Computed values

Mg2Pd3In3 in P63/mcm
functional: r²SCAN
second-highest principal plasma energy divided by the highest: 0.96
planar-surface αs: 31 %
luminous transmittance in daylight (10 nm film): 20 %
Q_LSP (−ε′/ε″) at 633 nm: 0.72
R at 633 nm: 73 %
difference in reflectivity between polarization directions at a wavelength of 633 nm: 5 points

Fe7Ni5 in No. 65
functional: r²SCAN
second-highest principal plasma energy divided by the highest: 0.98
planar-surface αs: 33 %
luminous transmittance in daylight (10 nm film): 20 %
Q_LSP (−ε′/ε″) at 633 nm: 0.24
R at 633 nm: 61 %
difference in reflectivity between polarization directions at a wavelength of 633 nm: 2 points

NdRh2Al10 in Cmcm
functional: r²SCAN
second-highest principal plasma energy divided by the highest: 0.89
planar-surface αs: 39 %
luminous transmittance in daylight (10 nm film): 14 %
Q_LSP (−ε′/ε″) at 532 nm: 0.11
R at 532 nm: 60 %
difference in reflectivity between polarization directions at a wavelength of 532 nm: 4 points

delta′-NbN in P63/mmc
functional: r²SCAN
second-highest principal plasma energy divided by the highest: 0.84
planar-surface αs: 56 %
luminous transmittance in daylight (10 nm film): 24 %
Q_LSP (−ε′/ε″) at 633 nm: 0.00
R at 633 nm: 45 %
difference in reflectivity between polarization directions at a wavelength of 633 nm: 17 points

D03 FeCo3
functional: r²SCAN
second-highest principal plasma energy divided by the highest: 1
planar-surface αs: 32 %
luminous transmittance in daylight (10 nm film): 24 %
Q_LSP (−ε′/ε″) at 633 nm: 0.13
R at 633 nm: 55 %
difference in reflectivity between polarization directions at a wavelength of 633 nm: 0 points

Cu3Be in No. 123
functional: r²SCAN
second-highest principal plasma energy divided by the highest: 1
planar-surface αs: 17 %
luminous transmittance in daylight (10 nm film): 42 %
Q_LSP (−ε′/ε″) at 633 nm: 3.23
R at 633 nm: 88 %
difference in reflectivity between polarization directions at a wavelength of 633 nm: 0 points

HoIrSi2 in No. 63
functional: r²SCAN
second-highest principal plasma energy divided by the highest: 0.93
planar-surface αs: 40 %
luminous transmittance in daylight (200 nm film): 0.00 %
Q_LSP (−ε′/ε″) at 555 nm: 0.26
R at 555 nm: 57 %
difference in reflectivity between polarization directions at a wavelength of 555 nm: 18 points

Fe2MnAl in No. 139
functional: r²SCAN
second-highest principal plasma energy divided by the highest: 1
planar-surface αs: 41 %
luminous transmittance in daylight (10 nm film): 21 %
Q_LSP (−ε′/ε″) at 633 nm: 0.11
R at 633 nm: 61 %
difference in reflectivity between polarization directions at a wavelength of 633 nm: 2 points